Calculated properties

Compound	Case	Functional	Remark	Average adatom–adatom binding energy per atom of the cluster, isolated-adatom reference (positive = attractive) [eV]	Dissociation energy for loss of one atom as an isolated adatom [eV]	Energy per atom relative to the bulk metal [eV]	Average binding energy per atom of the supported cluster, free-atom reference (positive = bound) [eV]
2-atom Zn cluster on the bare NiAl(110) surface	lowest-lying isomer found, unreacted with the support	RPBE	the same calculation in r2SCAN+rVV10 missed its lab check	0.03	0.07	0.04	0.70